compound & space group & functional & result \\
\hline
intermetallic BaPd$_{4}$Sn$_{12}$ & Im$\bar{3}$ & DFT (r2SCAN) & imaginary part of the interband dielectric function at 3 eV 13; imaginary part of the interband dielectric function at 5 eV 4.7 \\
intermetallic NaCaTlSn & F$\bar{4}$3m & DFT (r2SCAN) & Sn 5p electron count per atom (filled states) 3.4; normalized first moment of the occupied Sn 5p projected density of states about the VBM -1.35 eV \\
rubidium terbium bismuth sulfide Rb$_{4}$Tb$_{3}$BiS$_{8}$ & R$\bar{3}$m & r2SCAN+rVV10 & m$_{e}$* 0.65 m₀ \\
YPdSi2 & Pnma & DFT (r2SCAN) & cell volume per atom 17.7 Å3/atom \\
ErSI & Pmmn & r2SCAN+rVV10 & I NQCC (absolute value) 196 MHz; position of the highest-frequency peak in the iodine NQR spectrum 58.6 MHz \\
manganese nickel antimonide MnNiSb$_{4}$ & P2/m & DFT (r2SCAN) & V$_{zz}$ at the Mn nucleus 1.83 ×10²¹ V/m²; quadrupole asymmetry parameter for manganese 0.93; Mn NQCC (absolute value) 14.6 MHz; position of the highest-frequency peak in the manganese NQR spectrum 3.91 MHz; V$_{zz}$ at the Ni nucleus 0.45 ×10²¹ V/m²; quadrupole asymmetry parameter for nickel 0.68 \\
ternary skutterudite Ge$_{3}$Ir$_{2}$Se$_{3}$ & R$\bar{3}$ & DFT (r2SCAN) & mean Bader atomic volume of germanium 16.4 Å³; mean Bader atomic volume of iridium 20.2 Å³; mean Bader atomic volume of selenium 22.9 Å³ \\
La$_{4}$AuSe$_{2}$S & P2/m & r2SCAN+rVV10 & unscreened free-carrier plasma energy ħω_p 2.70 eV; lowest of the three principal unscreened plasma energies 2.23 eV; lowest plasmon energy ħω_pl 11.78 eV; localised surface plasmon Q factor (−ε$_{1}$/ε$_{2}$) for 633 nm light 0.58; solar energy absorption of an opaque layer 53 %; daylight transmittance of a 10 nm film 69 % \\